Simulation summary

Crystal, Space group, Case, Method, Remark, E_vac − EF [eV]
Ba₂InTe₄ (barium indium telluride), "P2₁/m, no. 11", "(100) slab, thickness t = 7.8 Å", r2SCAN+SOC, doubtful, 4.6
Hf-Zr-In compound Hf₂ZrIn₃, "Cmmm, no. 65", "(010) slab, thickness t = 6.6 Å", optB88-vdW, -, 4.1
CaLa₄Te₅ (calcium lanthanum telluride), "I4/mmm, no. 139", "(110) slab, thickness t = 12.7 Å", DFT-PBEsol, -, 3.0
CoSn4, Ccce, "(110) surface, 5.4 Å film", DFT-PBEsol, -, 4.4
ZrTi₃Se₈ (zirconium titanium selenide), -, 2D form, DFT-PBEsol, -, 5.3
Fe-Co-Ni compound FeCoNi₃, "I4mm, no. 107", "(110) slab, thickness t = 3.5 Å", DFT (LDA), -, 4.8
Li₂BaMg₂Si₂ (lithium barium magnesium silicide), "R3̄m, no. 166", "(101̄0) slab, thickness t = 6.5 Å", BLYP, -, 2.2
LaSnO, P4/nmm, "(100) surface, 6.1 Å film", DFT (LDA), -, 2.9
Fe₈N (iron nitride), -, "film, in (101) orientation,, with a thickness of about 8 Å", DFT-r2SCAN, -, 4.8
Ag₂TcBr₆ (silver technetium bromide), -, "Mg_Ag defect in a sheet, 1 of 8 replaced", DFT-r2SCAN, -, 5.9
Zr₂MoN₃ (zirconium molybdenum nitride), "C2/m, no. 12", "(100) slab, thickness t = 11.4 Å", BEEF-vdW, -, 4.0
Mg-Rh-In compound MgRh₂In, "Fm3̄m, no. 225", "(110) slab, thickness t = 8.9 Å", DFT-HSE06, doubtful, 4.3
Ir-Ni compound Ir₃Ni, "P4/mmm, no. 123", "(110) slab, thickness t = 5.7 Å", r2SCAN+rVV10, -, 5.4
SrZnBiSb (strontium zinc bismuth antimonide), "I4/mmm, no. 139", "(100) slab, thickness t = 6.7 Å", DFT-PBEsol, -, 4.0
Sr₄Sb₂N, "I4/mmm, no. 139", "(100) slab, thickness t = 5.0 Å", HISS, -, 3.7
MgNiSi, P4/nmm, "(100) surface, 5.8 Å film", DFT-r2SCAN, -, 4.4
Ag-Al compound Ag₅Al, "P6̄2m, no. 189", "(101̄0) slab, thickness t = 17.1 Å", HSEsol, -, 4.1
ScNiC₂ (scandium nickel carbide), -, "film, in (100) orientation,, with a thickness of about 8 Å", rMS-RPBEl, -, 3.5
V-Sn compound VSn₂, -, "film, in (0001) orientation,, approx. thickness 7 Å, Ge instead of the outermost Sn", DFT-PBEsol, -, 4.4
La-Rh-Au compound La₃RhAu, -, "film, in (110) orientation,, thickness t ≈ 12 Å (ordered-cell indices), Y substitution at the outermost La sites", DFT-r2SCAN, -, 3.1
Hf-Ti-Ni compound HfTiNi₂, -, "film, in (112̄0) orientation,, thickness t ≈ 8 Å (ordered-cell indices), Pt substitution at the outermost Ni sites", DFT-PBEsol, -, 4.2
Ti-Rh compound TiRh₂, "Cmmm, no. 65", "(010) slab, thickness t = 11.8 Å", HISS+SOC, -, 5.0
Ca-La-Ir compound CaLa₂Ir, -, "film, in (112̄0) orientation,, thickness t ≈ 8 Å (ordered-cell indices), Ba substitution at the outermost Ca sites", DFT-HSE06, -, 2.6
Ba₃O₂ (barium oxide), "I4₁md, no. 109", "(110) slab, thickness t = 10.9 Å", DFT-r2SCAN, -, 2.0
La-Y-In compound LaY₃In₂, -, "film, in (110) orientation,, ~9 Å slab cut parallel to {10-10} of the hexagonal parent structure, with Al occupying the outermost In sites", DFT-HSE06, -, 3.5
Sc-Zr-In compound Sc₂ZrIn, "I4/mmm, no. 139", "(100) slab, thickness t = 13.1 Å", DFT-r2SCAN, -, 3.5
Ti-Rh-Cu compound Ti₂Rh₃Cu, "P3̄m1, no. 164", "(101̄0) slab, thickness t = 7.4 Å", r2SCAN+SOC, -, 4.1
Ca-Pd-In-Sn compound Ca₃PdIn₃Sn₂, "P6̄2m, no. 189", "(101̄0) slab, thickness t = 6.5 Å", DFT-PBEsol, -, 3.7
Sc-Hf-Zn compound Sc₅HfZn₆, -, "film, in (010) orientation,, parent-cubic {110} orientation, thickness of about 14 Å, with replacement of the outermost scandium by lutetium", DFT-HSE06, -, 3.7
Mn₂CaNP, "Cmcm, no. 63", "(100) slab, thickness t = 5.3 Å", DFT-r2SCAN, -, 3.4
Ni-Au compound NiAu₃, "P4/mmm, no. 123", "(110) slab, thickness t = 10.2 Å", HSE03, -, 5.1
TaSSe, -, "neutral S vacancy in a sheet, 36-atom cell", optB88-vdW, doubtful, 5.7